Calculated properties

r²SCAN+U gives PuLiFr$_{2}$I$_{6}$ (space group Fm-3m, #225) a 6d-projected electron count per Pu site in the occupied bands of 2.1, a 5f-projected electron count per Pu site in the occupied bands of 5.3, a mean energy of the filled plutonium 5f states measured from the valence band edge of -0.76 eV, a 5p-projected electron count per I site in the occupied bands of 5.5 and a mean energy of the filled iodine 5p states measured from the valence band edge of -1.34 eV.

DFT (r2SCAN) gives ZnAg$_{3}$F$_{6}$ (space group P2$_{1}$/c, #14) a 4d-projected electron count per Ag site in the occupied bands of 9.7, a mean energy of the filled silver 4d states measured from the valence band edge of -1.35 eV, a 3d-projected electron count per Zn site in the occupied bands of 9.9, a mean energy of the filled zinc 3d states measured from the valence band edge of -4.15 eV, a 2p-projected electron count per F site in the occupied bands of 5.7 and a mean energy of the filled fluorine 2p states measured from the valence band edge of -3.85 eV.

r²SCAN+rVV10 gives C$_{15}$H$_{12}$BrN$_{3}$O (space group P2$_{1}$, #4) a 2p-projected electron count per N site in the occupied bands of 3.0, a mean energy of the filled nitrogen 2p states measured from the valence band edge of -4.75 eV, a 4p-projected electron count per Br site in the occupied bands of 5.0 and a mean energy of the filled bromine 4p states measured from the valence band edge of -1.89 eV.

DFT (r2SCAN) predicts that AuCu$_{2}$Hf (space group Pmmn, #59) has a 5d-projected electron count per Hf site in the occupied bands of 3.3, a band center ε_5d − E$_{F}$ of occupied Hf states of -2.88 eV, a 3d-projected electron count per Cu site in the occupied bands of 9.7, a band center ε_3d − E$_{F}$ of occupied Cu states of -3.20 eV, a 5d-projected electron count per Au site in the occupied bands of 9.5 and a band center ε_5d − E$_{F}$ of occupied Au states of -5.55 eV.

r²SCAN+rVV10 predicts that Sr$_{3}$TeS$_{2}$ (space group P-3m1, #164) has a 5s-projected electron count per Te site in the occupied bands of 1.8, a mean energy of the filled tellurium 5s states measured from the valence band edge of -9.73 eV, a 5p-projected electron count per Te site in the occupied bands of 5.4, a mean energy of the filled tellurium 5p states measured from the valence band edge of -1.28 eV, a 3p-projected electron count per S site in the occupied bands of 5.4 and a mean energy of the filled sulfur 3p states measured from the valence band edge of -2.13 eV.

DFT (r2SCAN) predicts that Ge(TeO3)2 (space group P21/c) has a 5p-projected electron count per Te site in the occupied bands of 1.9, a mean energy of the filled tellurium 5p states measured from the valence band edge of -3.70 eV, a 2p-projected electron count per O site in the occupied bands of 5.0 and a mean energy of the filled oxygen 2p states measured from the valence band edge of -2.32 eV.

r²SCAN+rVV10 predicts that PbAuCl3 (space group P21/c) has a 6s-projected electron count per Pb site in the occupied bands of 2.0, a mean energy of the filled lead 6s states measured from the valence band edge of -6.58 eV, a 6p-projected electron count per Pb site in the occupied bands of 1.3, a 5d-projected electron count per Au site in the occupied bands of 9.6, a mean energy of the filled gold 5d states measured from the valence band edge of -2.23 eV and a 3p-projected electron count per Cl site in the occupied bands of 5.4.

r²SCAN+rVV10 predicts that ThKCs$_{2}$At$_{6}$ (space group P4/mmm, #123) has a 5f-projected electron count per Th site in the occupied bands of 0.5, a band center ε_5f − E$_{F}$ of occupied Th states of -4.00 eV, a 6p-projected electron count per At site in the occupied bands of 5.4 and a band center ε_6p − E$_{F}$ of occupied At states of -4.39 eV.

r²SCAN+rVV10 predicts that FrHI$_{4}$ (space group P-1, #2) has a 1s-projected electron count per H site in the occupied bands of 0.7, a mean energy of the filled hydrogen 1s states measured from the valence band edge of -4.57 eV, a 5p-projected electron count per I site in the occupied bands of 5.2 and a mean energy of the filled iodine 5p states measured from the valence band edge of -1.44 eV.

DFT (r2SCAN) predicts that InIrBa (space group C2/m, #12) has a 5p-projected electron count per In site in the occupied bands of 2.4 and a band center ε_5p − E$_{F}$ of occupied In states of -1.99 eV.

DFT (r2SCAN) gives Ga$_{2}$Ni$_{21}$B$_{6}$ (space group Fm-3m, #225) a 2p-projected electron count per B site in the occupied bands of 2.8 and a band center ε_2p − E$_{F}$ of occupied B states of -4.82 eV.

r²SCAN+rVV10 gives CsI$_{2}$ (space group I4/mmm, #139) a 5p-projected electron count per Cs site in the occupied bands of 6.0, a mean energy of the filled cesium 5p states measured from the valence band edge of -7.49 eV, a 5p-projected electron count per I site in the occupied bands of 5.4 and a mean energy of the filled iodine 5p states measured from the valence band edge of -1.35 eV.

DFT (r2SCAN) predicts that Zn$_{4}$TiMg (space group Pmmm, #47) has a 3d-projected electron count per Ti site in the occupied bands of 3.3, a band center ε_3d − E$_{F}$ of occupied Ti states of -1.56 eV, a 3d-projected electron count per Zn site in the occupied bands of 10 and a band center ε_3d − E$_{F}$ of occupied Zn states of -7.71 eV.

DFT (r2SCAN) predicts that NdAuAl (space group Pnma) has a 5d-projected electron count per Nd site in the occupied bands of 2.2, a band center ε_5d − E$_{F}$ of occupied Nd states of -2.29 eV, a 5d-projected electron count per Au site in the occupied bands of 9.5, a band center ε_5d − E$_{F}$ of occupied Au states of -5.18 eV, a 3p-projected electron count per Al site in the occupied bands of 2.4 and a band center ε_3p − E$_{F}$ of occupied Al states of -2.38 eV.

r²SCAN+rVV10 predicts that PaPbCsS$_{4}$ (space group Imma, #74) has a 5f-projected electron count per Pa site in the occupied bands of 1.7, a mean energy of the filled protactinium 5f states measured from the valence band edge of -1.24 eV, a 3p-projected electron count per S site in the occupied bands of 4.6 and a mean energy of the filled sulfur 3p states measured from the valence band edge of -1.80 eV.

DFT (r2SCAN) predicts that Au$_{5}$Ag$_{6}$Sb (space group Immm, #71) has a 4d-projected electron count per Ag site in the occupied bands of 9.9, a band center ε_4d − E$_{F}$ of occupied Ag states of -4.75 eV, a 5d-projected electron count per Au site in the occupied bands of 9.8, a band center ε_5d − E$_{F}$ of occupied Au states of -4.38 eV, a 5s-projected electron count per Sb site in the occupied bands of 1.8 and a band center ε_5s − E$_{F}$ of occupied Sb states of -9.53 eV.

r²SCAN+rVV10 predicts that AgLaSrTe$_{3}$ (space group Cmcm, #63) has a 4d-projected electron count per Ag site in the occupied bands of 9.9, a mean energy of the filled silver 4d states measured from the valence band edge of -4.16 eV, a 5d-projected electron count per La site in the occupied bands of 1.9, a 4f-projected electron count per La site in the occupied bands of 0.2, a mean energy of the filled lanthanum 4f states measured from the valence band edge of -1.14 eV and a 5s-projected electron count per Te site in the occupied bands of 1.8.

r²SCAN+U gives Tl2CuNiCl6 (space group I4/mmm) a 6s-projected electron count per Tl site in the occupied bands of 2.0, a mean energy of the filled thallium 6s states measured from the valence band edge of -2.72 eV, a 6p-projected electron count per Tl site in the occupied bands of 0.7, a 3d-projected electron count per Cu site in the occupied bands of 9.4, a mean energy of the filled copper 3d states measured from the valence band edge of -3.43 eV and a 3d-projected electron count per Ni site in the occupied bands of 8.3.

r²SCAN+rVV10 gives BiSnInSr (space group Pmmm, #47) a 5s-projected electron count per In site in the occupied bands of 1.6, a band center ε_5s − E$_{F}$ of occupied In states of -4.71 eV, a 5p-projected electron count per In site in the occupied bands of 1.9, a 5s-projected electron count per Sn site in the occupied bands of 1.7, a band center ε_5s − E$_{F}$ of occupied Sn states of -6.82 eV and a 5p-projected electron count per Sn site in the occupied bands of 2.7.

DFT (r2SCAN) gives BaNiSn2 (space group Cmmm) a 5p-projected electron count per Ba site in the occupied bands of 6.0, a band center ε_5p − E$_{F}$ of occupied Ba states of -13.43 eV, a 3d-projected electron count per Ni site in the occupied bands of 9.0, a band center ε_3d − E$_{F}$ of occupied Ni states of -1.76 eV, a 5s-projected electron count per Sn site in the occupied bands of 1.6 and a band center ε_5s − E$_{F}$ of occupied Sn states of -7.36 eV.

r²SCAN+rVV10 predicts that Sr2LaSb2 (space group P-3m1) has a 5d-projected electron count per La site in the occupied bands of 2.0, a 4f-projected electron count per La site in the occupied bands of 0.2, a band center ε_4f − E$_{F}$ of occupied La states of -1.79 eV, a 5s-projected electron count per Sb site in the occupied bands of 1.7, a band center ε_5s − E$_{F}$ of occupied Sb states of -9.29 eV and a 5p-projected electron count per Sb site in the occupied bands of 4.4.

DFT (r2SCAN) predicts that K$_{2}$InCl$_{5}$·H$_{2}$O (space group Pnma, #62) has a 2p-projected electron count per O site in the occupied bands of 4.9, a mean energy of the filled oxygen 2p states measured from the valence band edge of -4.37 eV, a 1s-projected electron count per H site in the occupied bands of 0.4, a mean energy of the filled hydrogen 1s states measured from the valence band edge of -7.06 eV, a 3p-projected electron count per Cl site in the occupied bands of 5.6 and a mean energy of the filled chlorine 3p states measured from the valence band edge of -0.94 eV.

r²SCAN+rVV10 predicts that FeH$_{3}$C$_{4}$PO$_{4}$ (space group Cc, #9) has a 3p-projected electron count per P site in the occupied bands of 3.2, a mean energy of the filled phosphorus 3p states measured from the valence band edge of -4.54 eV, a 2p-projected electron count per O site in the occupied bands of 4.4 and a mean energy of the filled oxygen 2p states measured from the valence band edge of -6.11 eV.

r²SCAN+U+rVV10 predicts that Mn$_{2}$MgCs$_{3}$Cl$_{9}$ (space group R3m, #160) has a 5p-projected electron count per Cs site in the occupied bands of 6.0, a mean energy of the filled cesium 5p states measured from the valence band edge of -6.66 eV, a 3d-projected electron count per Mn site in the occupied bands of 5.2, a mean energy of the filled manganese 3d states measured from the valence band edge of -2.77 eV, a 3p-projected electron count per Cl site in the occupied bands of 5.7 and a mean energy of the filled chlorine 3p states measured from the valence band edge of -2.16 eV.

DFT (r2SCAN) gives Ti6CSb2 (space group I4/mmm) a 3d-projected electron count per Ti site in the occupied bands of 3.0, a band center ε_3d − E$_{F}$ of occupied Ti states of -1.78 eV, a 2p-projected electron count per C site in the occupied bands of 3.4, a band center ε_2p − E$_{F}$ of occupied C states of -3.87 eV, a 5s-projected electron count per Sb site in the occupied bands of 1.5 and a band center ε_5s − E$_{F}$ of occupied Sb states of -10.78 eV.

DFT (r2SCAN) predicts that AuTi$_{2}$Zr (space group Ama2, #40) has a 4d-projected electron count per Zr site in the occupied bands of 3.3, a band center ε_4d − E$_{F}$ of occupied Zr states of -1.65 eV, a 3d-projected electron count per Ti site in the occupied bands of 2.9, a band center ε_3d − E$_{F}$ of occupied Ti states of -1.13 eV, a 5d-projected electron count per Au site in the occupied bands of 9.4 and a band center ε_5d − E$_{F}$ of occupied Au states of -5.40 eV.

DFT (r2SCAN) gives Zn$_{3}$Ni$_{4}$Si (space group P4/mmm, #123) a 3d-projected electron count per Ni site in the occupied bands of 9.0, a band center ε_3d − E$_{F}$ of occupied Ni states of -2.19 eV, a 3d-projected electron count per Zn site in the occupied bands of 10, a band center ε_3d − E$_{F}$ of occupied Zn states of -7.53 eV, a 3p-projected electron count per Si site in the occupied bands of 3.1 and a band center ε_3p − E$_{F}$ of occupied Si states of -5.76 eV.

DFT (r2SCAN) gives Al$_{2}$CuPtY (space group I4mm, #107) a 4d-projected electron count per Y site in the occupied bands of 2.0, a band center ε_4d − E$_{F}$ of occupied Y states of -2.50 eV, a 5d-projected electron count per Pt site in the occupied bands of 9.1, a band center ε_5d − E$_{F}$ of occupied Pt states of -4.00 eV, a 3d-projected electron count per Cu site in the occupied bands of 9.7 and a band center ε_3d − E$_{F}$ of occupied Cu states of -3.62 eV.

r²SCAN+rVV10 gives TlKCs$_{2}$As$_{2}$ (space group Ibam, #72) a 6p-projected electron count per Tl site in the occupied bands of 1.8, a 4s-projected electron count per As site in the occupied bands of 1.7, a mean energy of the filled arsenic 4s states measured from the valence band edge of -9.34 eV, a 4p-projected electron count per As site in the occupied bands of 4.2 and a mean energy of the filled arsenic 4p states measured from the valence band edge of -0.99 eV.

DFT (r2SCAN) predicts that ordered K$_{1.5}$Na$_{0.5}$BeF$_{4}$ (space group P-3m1, #164) has a 3p-projected electron count per K site in the occupied bands of 6.0, a mean energy of the filled potassium 3p states measured from the valence band edge of -9.49 eV, a 2p-projected electron count per F site in the occupied bands of 5.7 and a mean energy of the filled fluorine 2p states measured from the valence band edge of -1.34 eV.

DFT (r2SCAN) gives ZnSb$_{2}$O$_{6}$ (zinc antimonate) (space group P-31m, #162) a 2p-projected electron count per O site in the occupied bands of 5.1 and a mean energy of the filled oxygen 2p states measured from the valence band edge of -2.42 eV.

DFT (r2SCAN) gives Pt$_{8}$Cr$_{2}$P (space group P4/mmm, #123) a 3d-projected electron count per Cr site in the occupied bands of 4.8, a band center ε_3d − E$_{F}$ of occupied Cr states of -2.09 eV, a 5d-projected electron count per Pt site in the occupied bands of 8.9, a band center ε_5d − E$_{F}$ of occupied Pt states of -3.66 eV, a 3p-projected electron count per P site in the occupied bands of 3.5 and a band center ε_3p − E$_{F}$ of occupied P states of -6.41 eV.